DFT results

r2SCAN+rVV10 run on short-circuited metal-insulator-metal stack of Pt(110), monoclinic P21/c HfO2(001) and Pt(110), 8 cation planes thick, clamped to the polar phase's lattice, twofold axis a along the polar phase's long axis, fcc Pt strained to fit the film, abrupt single-domain model, planes counted from an interface, mean of both sides (remark: not checked against measurements; the electrode is strained by up to 6.2%; an electrode reconstructed) finished: average cation Bader charge in cation layer 1 = 2.53 e, average cation Bader charge in cation layer 2 = 2.64 e, average cation Bader charge in cation layer 3 = 2.64 e, average cation Bader charge in cation layer 4 = 2.64 e
r2SCAN+rVV10 run on short-circuited Ir(111)/wurtzite Al0.67Sc0.33N(0001)/Ir(111) capacitor, 8 cation planes thick, ordered alloy with zigzag chains of the rarer cation, fcc Ir strained to fit the film, abrupt single-domain model, polarized from bottom to top, with one N vacancy in the outermost layer at the bottom interface, one per 55 Å², neutral cell, planes counted from the interface that the polarization points away from (remark: not checked against measurements) finished: average cation Bader charge in cation layer 1 = 2.17 e, average cation Bader charge in cation layer 2 = 2.23 e, average cation Bader charge in cation layer 3 = 2.23 e, average cation Bader charge in cation layer 4 = 2.23 e, average cation Bader charge in cation layer 5 = 2.23 e, average cation Bader charge in cation layer 6 = 2.23 e
r2SCAN+rVV10 run on wurtzite ZnO(0001) capacitor with shorted MoSi2(110) electrodes, 8 cation planes thick, tetragonal MoSi2 strained to fit the film, abrupt single-domain model, planes counted from the interface that the polarization points away from (remark: not checked against measurements; the electrode is strained by up to 5.6%) finished: average cation Bader charge in cation layer 1 = 1.24 e, average cation Bader charge in cation layer 2 = 1.26 e, average cation Bader charge in cation layer 3 = 1.26 e, average cation Bader charge in cation layer 4 = 1.27 e, average cation Bader charge in cation layer 5 = 1.27 e, average cation Bader charge in cation layer 6 = 1.27 e
r2SCAN+rVV10 run on MFM capacitor at V = 0 (film: Pca21 Hf0.5Zr0.5O2 (001), both electrodes: ZrB2 (0001) with Zr termination), 8 cation planes thick, ordered alloy, AlB2-type ZrB2 strained to fit the film, abrupt single-domain model, polarization counted from cubic fluorite, polarized from bottom to top, with one O moved from the film's outermost layer into the electrode at the top interface, one per 79 Å², neutral cell, planes counted from the interface that the polarization points away from (remark: not checked against measurements; the moved atom left the layer that it was put in; the film became distorted at an interface) finished: average cation Bader charge in cation layer 1 = 2.21 e, average cation Bader charge in cation layer 2 = 2.67 e, average cation Bader charge in cation layer 3 = 2.67 e, average cation Bader charge in cation layer 4 = 2.67 e, average cation Bader charge in cation layer 5 = 2.67 e, average cation Bader charge in cation layer 6 = 2.64 e
r2SCAN+rVV10 run on a shorted capacitor of tetragonal (P4mm) BaTiO3 (001) on SrO-ended SrRuO3(001) and under SrO-ended SrVO3(001), 17 cation planes thick, ending in TiO2, cubic perovskite SrRuO3 and cubic perovskite SrVO3 strained to fit the film, abrupt single-domain model, polarized away from the top interface, planes counted from the interface that the polarization points away from (remark: not checked against measurements) finished: average cation Bader charge in cation layer 1 = 2.30 e, average cation Bader charge in cation layer 2 = 1.56 e, average cation Bader charge in cation layer 3 = 2.30 e, average cation Bader charge in cation layer 4 = 1.56 e, average cation Bader charge in cation layer 5 = 2.29 e, average cation Bader charge in cation layer 6 = 1.56 e
r2SCAN+rVV10 run on tetragonal P4mm KNbO3(001) ferroelectric capacitor with Au(001) electrodes under short-circuit boundary conditions, N = 16 cation planes, bottom termination NbO2, top termination KO, fcc Au electrodes strained into registry with the film, abrupt monodomain model, P up obtained spontaneously from P down, counting from the bottom interface (remark: not checked against measurements) finished: average cation Bader charge in cation layer 1 = 2.76 e, average cation Bader charge in cation layer 2 = 0.84 e, average cation Bader charge in cation layer 3 = 2.84 e, average cation Bader charge in cation layer 4 = 0.84 e, average cation Bader charge in cation layer 5 = 2.84 e, average cation Bader charge in cation layer 6 = 0.84 e
r2SCAN+rVV10 run on (001)-oriented polar orthorhombic Hf0.5Zr0.5O2 (space group Pca2_1) between short-circuited (110)-oriented tungsten electrodes, film 8 cation planes thick, ordered alloying, bcc W at the film's in-plane lattice constant, sharp monodomain, cubic fluorite reference for P, P oriented bottom to top, one O interstitial between cation planes 3 and 4 (bottom-up count), one per 79 Å², neutral supercell, planes counted from the interface at the tail of the polarization (remark: not checked against measurements) finished: average cation Bader charge in cation layer 1 = 2.45 e, average cation Bader charge in cation layer 2 = 2.67 e, average cation Bader charge in cation layer 3 = 2.66 e, average cation Bader charge in cation layer 4 = 2.67 e, average cation Bader charge in cation layer 5 = 2.67 e, average cation Bader charge in cation layer 6 = 2.67 e
r2SCAN+rVV10 run on tetragonal P4mm KNbO3(001) ferroelectric capacitor with Fe(001) electrodes under short-circuit boundary conditions, film of 17 cation planes, both ends NbO2, iron (bcc) electrodes strained to the film, abrupt, single domain, numbering from the interface with negative polarization bound charge (remark: not checked against measurements) finished: average cation Bader charge in cation layer 1 = 2.43 e, average cation Bader charge in cation layer 2 = 0.83 e, average cation Bader charge in cation layer 3 = 2.86 e, average cation Bader charge in cation layer 4 = 0.83 e, average cation Bader charge in cation layer 5 = 2.87 e, average cation Bader charge in cation layer 6 = 0.83 e
r2SCAN+rVV10 run on Hf0.5Zr0.5O2 (tetragonal, P42/nmc, (100) orientation) between the Ta-terminated (111) faces of two TaN electrodes shorted together, 8 cation planes thick, ordered alloy, clamped to the polar phase's lattice, pseudocubic indices, fourfold axis in the plane along the polar phase's long axis, rock-salt TaN strained to fit the film, abrupt single-domain model, planes counted from an interface, mean of both sides (remark: not checked against measurements; some inner layers became distorted; an electrode reconstructed) finished: average cation Bader charge in cation layer 1 = 2.21 e, average cation Bader charge in cation layer 2 = 2.66 e, average cation Bader charge in cation layer 3 = 2.67 e, average cation Bader charge in cation layer 4 = 2.67 e
r2SCAN+rVV10 run on a shorted capacitor of tetragonal (P4mm) PbZr0.5Ti0.5O3 (001) between Pd(001) electrodes, 17 cation planes thick, ending in (Zr,Ti)O2, ordered alloy, fcc Pd strained to fit the film, abrupt single-domain model, planes counted from the interface that the polarization points away from (remark: not checked against measurements) finished: average cation Bader charge in cation layer 1 = 2.39 e, average cation Bader charge in cation layer 2 = 1.41 e, average cation Bader charge in cation layer 3 = 2.46 e, average cation Bader charge in cation layer 4 = 1.40 e, average cation Bader charge in cation layer 5 = 2.46 e, average cation Bader charge in cation layer 6 = 1.40 e
r2SCAN+rVV10 run on a shorted capacitor of wurtzite Al0.67Sc0.33N (0001) between Pt(111) electrodes, 8 cation planes thick, ordered alloy with zigzag chains of the rarer cation, fcc Pt strained to fit the film, abrupt single-domain model, with Hf in place of all the outermost cations at its top interface, polarized away from the top interface, planes counted from the interface that the polarization points away from (remark: not checked against measurements) finished: average cation Bader charge in cation layer 1 = 2.22 e, average cation Bader charge in cation layer 2 = 2.23 e, average cation Bader charge in cation layer 3 = 2.23 e, average cation Bader charge in cation layer 4 = 2.23 e, average cation Bader charge in cation layer 5 = 2.23 e, average cation Bader charge in cation layer 6 = 2.23 e
r2SCAN+rVV10 run on a shorted capacitor of polar (Pca21) HfO2 (001) between Rh(110) electrodes, 8 cation planes thick, fcc Rh strained to fit the film, abrupt single-domain model, polarization counted from cubic fluorite, polarized from bottom to top, with one O moved from the film's outermost layer into the electrode at the bottom interface, one per 79 Å², neutral cell, planes counted from the interface that the polarization points away from (remark: not checked against measurements) finished: average cation Bader charge in cation layer 1 = 2.54 e, average cation Bader charge in cation layer 2 = 2.65 e, average cation Bader charge in cation layer 3 = 2.65 e, average cation Bader charge in cation layer 4 = 2.65 e, average cation Bader charge in cation layer 5 = 2.66 e, average cation Bader charge in cation layer 6 = 2.66 e
r2SCAN+rVV10 run on FE Hf0.5Zr0.5O2(111) (Pca2_1) between (111)-oriented rhodium plates with no voltage across them, 6 cation planes thick, ordered alloy, fcc Rh strained to fit the film, abrupt single-domain model, polarization counted from cubic fluorite, with 1/2 O added for each outermost cation at its top interface, polarized away from the top interface, planes counted from the interface that the polarization points away from (remark: not checked against measurements) finished: average cation Bader charge in cation layer 1 = 2.65 e, average cation Bader charge in cation layer 2 = 2.68 e, average cation Bader charge in cation layer 3 = 2.68 e, average cation Bader charge in cation layer 4 = 2.67 e, average cation Bader charge in cation layer 5 = 2.67 e, average cation Bader charge in cation layer 6 = 2.55 e
r2SCAN+rVV10 run on (001)-oriented polar orthorhombic Hf0.5Zr0.5O2 (space group Pca2_1) between short-circuited (110)-oriented molybdenum electrodes, film 8 cation planes thick, ordered alloying, bcc Mo at the film's in-plane lattice constant, sharp monodomain, cubic fluorite reference for P, P oriented bottom to top, one H interstitial between cation planes 4 and 5 (bottom-up count), one per 79 Å², neutral supercell, planes counted from the interface at the tail of the polarization (remark: not checked against measurements) finished: average cation Bader charge in cation layer 1 = 2.43 e, average cation Bader charge in cation layer 2 = 2.67 e, average cation Bader charge in cation layer 3 = 2.67 e, average cation Bader charge in cation layer 4 = 2.67 e, average cation Bader charge in cation layer 5 = 2.67 e, average cation Bader charge in cation layer 6 = 2.67 e
r2SCAN+rVV10 run on short-circuited Al(111)/wurtzite Al0.67Sc0.33N(0001)/Al(111) capacitor, 8 cation planes thick, ordered alloy with zigzag chains of the rarer cation, fcc Al strained to fit the film, abrupt single-domain model, polarized from bottom to top, with one N vacancy in the layer of cation plane 3 from the bottom, one per 55 Å², neutral cell, planes counted from the interface that the polarization points away from (remark: not checked against measurements; an electrode reconstructed) finished: average cation Bader charge in cation layer 1 = 2.21 e, average cation Bader charge in cation layer 2 = 2.22 e, average cation Bader charge in cation layer 3 = 1.98 e, average cation Bader charge in cation layer 4 = 2.22 e, average cation Bader charge in cation layer 5 = 2.23 e, average cation Bader charge in cation layer 6 = 2.22 e
r2SCAN+rVV10 run on a shorted capacitor of wurtzite Al0.67Sc0.33N (0001) between Mo(110) electrodes, 8 cation planes thick, ordered alloy with zigzag chains of the rarer cation, bcc Mo strained to fit the film, abrupt single-domain model, polarized from bottom to top, with one N vacancy in the layer of cation plane 2 from the bottom, one per 83 Å², neutral cell, planes counted from the interface that the polarization points away from (remark: not checked against measurements) finished: average cation Bader charge in cation layer 1 = 2.16 e, average cation Bader charge in cation layer 2 = 2.07 e, average cation Bader charge in cation layer 3 = 2.23 e, average cation Bader charge in cation layer 4 = 2.22 e, average cation Bader charge in cation layer 5 = 2.22 e, average cation Bader charge in cation layer 6 = 2.23 e
r2SCAN+rVV10 run on (001)-oriented polar orthorhombic ZrO2 (space group Pca2_1) between short-circuited (110)-oriented platinum electrodes, 8 cation planes thick, fcc Pt strained to fit the film, abrupt single-domain model, polarization counted from cubic fluorite, polarized from bottom to top, with one O moved from the film's outermost layer into the electrode at the bottom interface, one per 80 Å², neutral cell, planes counted from the interface that the polarization points away from (remark: not checked against measurements; the electrode is strained by up to 5.3%; an electrode reconstructed; the defect may be spread over several sites) finished: average cation Bader charge in cation layer 1 = 2.59 e, average cation Bader charge in cation layer 2 = 2.68 e, average cation Bader charge in cation layer 3 = 2.68 e, average cation Bader charge in cation layer 4 = 2.68 e, average cation Bader charge in cation layer 5 = 2.68 e, average cation Bader charge in cation layer 6 = 2.68 e
r2SCAN+rVV10 run on (001)-oriented polar orthorhombic HfO2 (space group Pca2_1) between short-circuited (110)-oriented molybdenum electrodes, 8 cation planes thick, bcc Mo strained to fit the film, abrupt single-domain model, polarization counted from cubic fluorite, with 1/2 H added for each outermost cation at its top interface, polarized away from the top interface, planes counted from the interface that the polarization points away from (remark: not checked against measurements) finished: average cation Bader charge in cation layer 1 = 2.51 e, average cation Bader charge in cation layer 2 = 2.65 e, average cation Bader charge in cation layer 3 = 2.65 e, average cation Bader charge in cation layer 4 = 2.65 e, average cation Bader charge in cation layer 5 = 2.66 e, average cation Bader charge in cation layer 6 = 2.66 e
r2SCAN+rVV10 run on short-circuited SrRuO3/PbTiO3/SrRuO3 (001) capacitor with a tetragonal P4mm film and RuO2-terminated electrodes, PbO-terminated film of 17 cation planes between cubic perovskite SrRuO3 electrodes strained to fit it, abrupt single-domain, a full Ca layer substituting the film's top terminal cations, P pointing toward the bottom electrode, counting from the top interface (remark: not checked against measurements) finished: average cation Bader charge in cation layer 1 = 1.62 e, average cation Bader charge in cation layer 2 = 2.31 e, average cation Bader charge in cation layer 3 = 1.43 e, average cation Bader charge in cation layer 4 = 2.31 e, average cation Bader charge in cation layer 5 = 1.44 e, average cation Bader charge in cation layer 6 = 2.31 e